Relaxed structures from a DFT study of the recoil ejection of SiH3 from the surface of initially bare Si(111), with adatoms and rest atoms (2×2), then modified (added H: 15.6 per nm²)

They can include metastable forms, forms that only their symmetry keeps from distorting, and reference structures, such as a clean host or a free molecule. Many lattices were held, and may come from another functional. Learned potentials proposed many of the starting structures, and made any amorphous part.

A slab (36 H and 75 Si atoms), relaxed in r2SCAN with the first 36 atoms held:
111
Lattice="13.3149 0 0 -6.6574 11.531 0 0 0 25.8" pbc="T T F"
H 2.221 0.004 2
H 8.894 0.004 2.002
H 5.542 1.939 2.002
H 12.199 1.91 2.002
H 2.236 3.848 2.002
H 8.879 3.847 2
H -1.115 5.782 2.002
H 5.541 5.754 2.002
H -4.421 7.691 2.002
H 2.221 7.691 2
H -1.116 9.598 2.002
H 5.543 9.626 2.002
Si 2.219 0 3.497
Si 8.877 0 3.497
Si -1.11 1.922 3.497
Si 5.548 1.922 3.497
Si 2.219 3.844 3.497
Si 8.877 3.844 3.497
Si -1.11 5.766 3.497
Si 5.548 5.766 3.497
Si -4.438 7.687 3.497
Si 2.219 7.687 3.497
Si -1.11 9.609 3.497
Si 5.548 9.609 3.497
Si 0 0 4.282
Si 6.657 0 4.282
Si 3.329 1.922 4.282
Si 9.986 1.922 4.282
Si 0 3.844 4.282
Si 6.657 3.844 4.282
Si -3.329 5.766 4.282
Si 3.329 5.766 4.282
Si 0 7.687 4.282
Si 6.657 7.687 4.282
Si -3.329 9.609 4.282
Si 3.329 9.609 4.282
Si 0.001 0.001 6.639
Si 6.652 0.002 6.633
Si 3.337 1.918 6.636
Si 9.983 1.919 6.636
Si 6.652 3.841 6.635
Si -0.016 3.867 6.612
Si -3.324 5.756 6.632
Si 3.333 5.764 6.635
Si 0.007 7.679 6.632
Si 6.66 7.696 6.627
Si -3.324 9.604 6.635
Si 3.336 9.612 6.63
Si 1.099 1.956 7.341
Si 11.099 0.004 7.431
Si 7.764 1.92 7.428
Si 4.432 3.841 7.434
Si 11.094 3.832 7.437
Si 1.118 5.757 7.431
Si 7.768 5.769 7.393
Si -2.213 7.677 7.414
Si 4.443 7.689 7.416
Si -5.54 9.612 7.429
Si 1.113 9.609 7.394
Si -2.221 11.521 7.441
H 1.059 2.068 8.822
Si 7.767 5.773 9.732
Si 1.117 9.592 9.733
Si 7.768 1.914 9.785
Si 4.466 3.841 9.791
Si 11.074 3.84 9.799
Si 1.11 5.766 9.788
Si -2.207 7.67 9.764
Si 4.45 7.674 9.765
Si 7.776 9.574 9.784
Si -2.171 11.484 9.802
Si 4.42 11.507 9.786
H 1.672 1.071 10.216
Si 8.846 3.867 10.518
Si 5.58 5.768 10.54
Si 2.227 7.697 10.513
Si 8.891 7.656 10.526
Si -1.065 9.564 10.547
Si 5.553 9.594 10.549
Si 2.199 11.497 10.521
Si 5.555 1.904 10.56
Si -1.109 5.751 10.554
Si -4.332 11.364 10.674
H 0.068 1.897 10.801
Si 11.906 1.903 10.821
Si 2.415 4.152 10.873
H 1.704 2.893 11.185
H 8.817 3.922 12.01
H -1.116 5.768 12.049
H 8.896 7.644 12.019
H 2.224 7.71 12.005
H 5.552 9.58 12.044
H 2.194 11.462 12.015
H 5.565 1.91 12.054
H 2.759 4.77 12.188
Si 5.642 5.807 12.889
Si -0.965 9.476 12.887
Si -4.481 11.441 13.016
Si 11.328 1.837 13.097
H 9.885 2.081 13.324
H 6.881 6.485 13.345
H -0.056 8.376 13.294
H 1.089 0.864 13.357
H 5.632 4.422 13.425
H 4.473 6.542 13.433
H -0.452 10.754 13.441
H -2.309 9.207 13.456
H 3.438 0.402 13.624
H 11.668 0.499 13.645
H -4.813 10.115 13.592
H -1.207 2.868 13.827
